First-principles data

| Crystal | Space group | Case | Functional | Remark | Result |
|---|---|---|---|---|---|
| Cu2Ir4Zr3Hf3 | C2/m, no. 12 | - | r²SCAN | - | density of electronic states g(E) within roughly 0.4 eV on either side of the Fermi level 0.581 states/eV per atom |
| Al3NiPt | P3m1, no. 156 | - | optB88-vdW | - | density of electronic states g(E) within roughly 0.4 eV on either side of the Fermi level 0.229 states/eV per atom |
| (101)-oriented Au3TiMg2 surface | P4/mmm, no. 123 | 9.1-Å-thick slab | LDA | - | density of electronic states g(E) within roughly 0.2 eV on either side of the Fermi level 0.695 states/eV per atom; largest local magnetic moment (spin contribution) 0.006 Bohr magnetons |
| Mn2RaO3 | C2/m, no. 12 | Va_Mn^0 defect, 36-atom simulation cell, with respect to the elemental phases | vdW-DF2 | doubtful: it includes the strain energy of another functional's geometry | energy of formation -0.24 eV |
| SnSiGe2 | P-4m2 | Bi substituting for Ge (next to 4 Si), 1 in 16 | GGA-PBEsol | - | ΔE_sub 0.99 eV |
| Pd2InF8 | C2/m | - | HSE | - | density of electronic states g(E) within roughly 0.4 eV on either side of the Fermi level 0.114 states/eV per atom |
| AsOF | Pna21 | neutral F vacancy, 24-atom cell, from the pure elements | HSE06+D3(BJ) | doubtful: it includes the strain energy of another functional's geometry | energy of formation 4.20 eV |
| RbSnCl3 | P21/m | (100) surface, 22.0 Å film | r²SCAN | - | electron affinity (EA) 2.54 eV |
| V5Ru6Si | Cmmm | (010) surface, 19.0 Å film | r²SCAN | - | workfunction 4.82 eV |
| Pb6SSe4Te | P1, no. 1 | - | HISS | - | calculated widest gap in the density of states around EF 1.008 eV; calculated ε(lowest unoccupied) − ε(highest occupied) 1.008 eV |
| Bi2TeSe3Cl8 | P1, no. 1 | - | M06-HF | - | calculated Eg 5.85 eV |
| ZrBrCl | - | ultrathin sheet | HISS | - | electron affinity (EA) 3.76 eV |